Calculations on rhombohedral V₂Fe₃CoGa₂ in R3m with GGA-PBEsol yield a density of states within about 0.2 eV of the Fermi energy of 0.692 states/eV per atom, a spin polarization ratio near the Fermi energy of 67.28 % and a largest local spin magnetic moment μ_spin of 0.414 μ_B.
With LAK, we obtain for orthorhombic LiAlTi₂O₆ in Pmm2 (remark: doubtful: the cells may differ in a second way, such as a distortion that only some of them made, so their differences needn't come from the stated change) a reciprocal of the direction-averaged inverse hole effective mass of 3.521 m₀.
Calculations on Pb4SeTe3 in P4/mmm with GGA-PBE yield a bulk elastic modulus of 41 GPa.
With PET-OMat-S (machine-learned potential), we obtain for trigonal MgCdNF in P3m1 ((0001) plane strained biaxially by -1.5%) (remark: without LO-TO splitting) a highest phonon wavenumber at q = 0 (without LO–TO splitting) of 565 cm⁻¹.
Calculations on orthorhombic MnCoB₂ in Pmn2₁ with PET-OMat-S (machine-learned potential) (remark: without LO-TO splitting) yield a highest phonon wavenumber at q = 0 (without LO–TO splitting) of 727 cm⁻¹.
With GGA-PBE, we obtain for rhombohedral Zr₂CN in R-3m a mass density of 6.868 g/cm^3, a mean nearest-neighbour (NN) spacing of 2.323 angstrom, a lattice parameter a of 3.290 angstrom, a cell length c of 16.13 angstrom and a Zr-site bond length averaged over the 6 nearest neighbours of 2.327 angstrom.
With HSEsol, we obtain for tetragonal Ba₂HfVO₆ in P4/mmm a net magnetization of 0.10 Bohr magnetons per atom.
With WC, we obtain for Nb4MnC2S4 in P2/m a density of states within about 0.4 eV of the Fermi energy of 0.452 states/eV per atom, a spin polarization ratio near the Fermi energy of -10.18 % and a largest local spin magnetic moment μ_spin of 1.793 μ_B.
With GGA-PBEsol, we obtain for hexagonal Li₂AuP in P6₃/mmc ((0001) plane strained biaxially by -1.2%) a min. optical phonon freq. at Γ (imag. as negative) of 24.73 cm⁻¹.
Calculations on hexagonal TaP in P-6m2 with RPBE yield a formation energy of -0.91 eV/atom.
With GGA-PBEsol, we obtain for Ga2Al2P3As in Pm (+3.6% biaxial strain in the (100) plane, other dimensions held) (remark: doubtful) an orientationally averaged electronic relative permittivity εr,∞ of 10.80 and a long-wavelength index of refraction (isotropic average) of 3.286.
Calculations on rhombohedral ScInO₃ in R3c ((10-10) plane strained biaxially by -0.5%) with MACE-MPA-0 (machine-learned potential) yield a min. optical phonon freq. at Γ (imag. as negative) of 136.8 cm⁻¹.